PET-OMAD-S (machine-learned potential) run on cubic ordered NiGa0.5Al0.5 (Fm-3m, cubic) (remark: without LO-TO splitting) finished: highest zone-center phonon = 302 cm-1
HSE06 run on hexagonal Y2InN (P63/mmc, hexagonal) finished: theoretical band gap = 0.0 eV
r²SCAN run on orthorhombic Cu2GeSSe2 (Imm2, orthorhombic) finished: density of states within about 0.2 eV of the Fermi level = 0.159 states/eV per atom
PBEsol run on rhombohedral Ti2CrN (R-3m, rhombohedral) finished: lowest optical phonon at the zone centre (negative if imaginary) = 89.08 cm⁻¹
r²SCAN run on orthorhombic SrCaSn2O6 (Imm2, orthorhombic), at the lattice parameters of SrPbSn2O6 finished: theoretical band gap = 2.5 eV
HSE06 run on orthorhombic CdZr3N (Pmmm, orthorhombic) finished: bulk modulus = 119 GPa
GFN1-xTB (tight binding) run on orthorhombic TiV3C4 (Pmm2, orthorhombic) finished: lowest optical phonon at the zone centre (negative if imaginary) = 86.24 cm⁻¹
SevenNet-0 (machine-learned potential) run on tetragonal HfPt8 (I4/mmm, tetragonal) finished: shear modulus (Hill average) = 31.64 GPa, Young's modulus (Hill average) = 90.68 GPa, elastic constant C11 = 254.9 GPa, elastic constant C12 = 212.1 GPa, elastic constant C13 = 207.4 GPa, elastic constant C33 = 272.4 GPa